Task: estimate the DFT-r2SCAN result for the (B_Ga–In_Ga) defect complex in α-GaN (charge 0, C1 symmetry, local vibrational mode: the 6th highest of 7 found about its light atoms, in a phonon gap) (remark: its lab check passed, but had no case like this; the defect has a further local mode, which wasn't calculated).
Answer: vibrational frequency in the harmonic approximation 458 1/cm and harmonic LVM frequency for ¹⁰B instead of ¹¹B at the defect B site 463 1/cm

Q: What does DFT-r2SCAN give for near-interfacial oxygen vacancy in the Si4O5N2/Si(001) system (0.8 Å into the amorphous Si4O5N2 from interface 1, total charge 0, reaction: among the atoms of Si-Si + HF, a step that breaks F-H and forms Si-F and Si-H) (remark: one path at one site in one model; an end point may not be fully relaxed; may include a change elsewhere in the stack; the path dips below its end; the products have a lower arrangement; not checked against measurements)?
A: The final-state energy relative to the isolated neutral site and gas-phase HF is -2.71 eV.

Q: What does DFT-HSE06 give for the (Au_Si–S_Si) defect complex in diamond cubic Si (Fd-3m, cubic) (net spin 2 μB at charge +1 and 1 μB at charge 0) (remark: the spin is unsure)?
A: The transition level ε(+/0) measured from the VBM is 0.52 eV and the transition level ε(+/0) measured down from the CBM is 0.62 eV.

Task: estimate the ωB97M-V/SMD//B3LYP-D4 result for Al-N bond breaking by HF2⁻(aq) in AlN modeled as an Al(OH)F(H2O)-NHAl(OH)2(H2O) cluster (3 further explicit waters, etchant at 1 mol/L, a path on which the metal first binds the new group) (remark: this method missed its lab check; no saddle was found, so a constrained structure stands in for it; includes the metal's uptake of water; the metal may hold too few waters; forms with a further bridge, which can be much lower, were left out).
Answer: Gibbs free energy change from the isolated reactants to transition state 3 (aluminum–nitrogen bond scission) at 25 °C -29.1 kJ/mol

Q: What does rev-vdW-DF2 give for subsurface interstitial B under the Cu(110) surface (1.8 B atoms/nm², most stable site 2.15 to 4.3 Å deep) (remark: this method missed its lab check on pure metals)?
A: The incorporation energy of B with μ_B = E(BH3) − 3/2 E(H2) (gas-phase molecules, negative when exothermic) is 0.61 eV and the energy relative to the adsorbed state B* is 0.52 eV.

Q: What does r2SCAN+rVV10 give for a gain peak (mostly the O-H stretch of hydrogen-bonded OH bonded to Ru and Si) in the infrared difference spectrum (after less before, reacting groups only, field normal to the surface, 20 cm-1 line width) of the step O-Ru(C5H5)(CO)2* + H2O → O-Ru(OH)(CO)2* + CpH (earlier: RuCpEt(CO)2 binds at O-H and loses Et as C2H6) on (101)-oriented alpha-cristobalite SiO2 with 4.9 Q3 Si-OH surface sites per nm² (1.6 nm² cell) (remark: such values missed their lab check in r2SCAN+rVV10; the product may have lower forms)?
A: The vibrational frequency in the harmonic approximation is 3594 1/cm.

Q: What does optB88-vdW//rev-vdW-DF2 give for the reaction Ni(CH2CHCH2)(Cp)* → Ni(Cp)* + CH2CHCH2* on Al/Ni-terminated NiAl(110) precovered with 2.1 CH3CH(CH2)CH3 per nm² (0.94 nm² cell) (remark: the same calculation in rev-vdW-DF2 missed its lab check on clean surfaces' barriers; the path may rise further; only an estimate, as no saddle converged)?
A: The transition-state energy relative to the adsorbed reactant is 0.68 eV and the E_TS − E(gas-phase reactant) is -0.20 eV.

Task: estimate the PBE0-D3(BJ) on r2SCAN+rVV10 geometries result for one Ne atom in ZrSiO4 (amorphous) (at one cell's lowest site, centred 2.55 Å from the nearest atom of the undisturbed glass, closest contact Ne to O 2.64 Å) (remark: not checked against measurements; a learned potential made the glass).
Answer: binding energy of the dissolved species in the host (free gas as zero, negative if bound) 0.04 eV